Simulation summary

Sr2HfSnO6 in P4/mmm / RPBE / conduction-band effective mass 0.36 mₑ